DFT results

Formula  Space group  System  Functional  Remark  Result  experiment
tetragonal ordered ZnS<sub>0.5</sub>Se<sub>0.5</sub>  P-4m2, no. 115  +1.2% uniaxial strain parallel to [001]  GW (G₀W₀@PBE)  -  calculated band gap 2.39 eV  -
hcp Ti  -  under biaxial strain of +0.5% in the (0001) plane  GFN1-xTB (tight binding)  -  energy relative to the unstrained cell 0.835 meV/atom; mean in-plane stress, positive in tension 1.315 GPa  -
orthorhombic ordered Sn<sub>0.125</sub>Si<sub>0.375</sub>Ge<sub>0.5</sub>  Pmm2, no. 25  under biaxial strain of +1% in the (001) plane  DFT (PBE)  -  volume 24.1 Å³ per atom  -
trigonal GeBi<sub>4</sub>Te<sub>7</sub>  P-3m1, no. 164  -  HSEsol  -  calculated band gap 0.67 eV  band gap 0.21 eV (electrical resistivity)
monoclinic WK<sub>2</sub>O<sub>4</sub>  C2/m, no. 12  under an applied pressure of 3 GPa  DFT (PBEsol)  -  calculated band gap 4.75 eV  -
orthorhombic ZnHgMgTe<sub>3</sub>  C222<sub>1</sub>, no. 20  -  DFT (PBEsol)  -  mean electron mass 0.08 electron masses  -
trigonal ordered Cd<sub>0.375</sub>Zn<sub>0.625</sub>S  P3m1, no. 156  -  r2SCAN+D4  -  calculated band gap 1.70 eV  -
monoclinic PtMoTi<sub>2</sub>Si<sub>4</sub>  Pm, no. 6  under biaxial strain of +2% in the (001) plane  DFT (PBEsol)  -  volume 14.5 Å³ per atom  -
monoclinic ordered Mg<sub>0.375</sub>Cd<sub>0.625</sub>O  Pm, no. 6  -  DFT-LDA  -  volume 14.1 Å³ per atom  -
monoclinic CoIr<sub>2</sub>Ru<sub>3</sub>  C2/m, no. 12  -  DFT (PBEsol)  -  shortest distance from Co to its first shell of neighbours 2.585 Å; longest distance from Co to its first shell of neighbours 2.659 Å  -
hexagonal ordered CuTe<sub>0.5</sub>Se<sub>0.5</sub>  P-6m2, no. 187  under biaxial strain of -1% in the (0001) plane  MACE-MPA-0 (machine-learned potential)  doubtful: it relaxed to a cell whose proportions differ from the given one's by over 8%; without LO-TO splitting  top optical phonon 138 cm⁻¹  -
hexagonal MoSnS<sub>4</sub>  P-6m2, no. 187  -  MACE-MPA-0+D3(BJ) (machine-learned potential)  -  energy of formation -0.53 eV per atom  -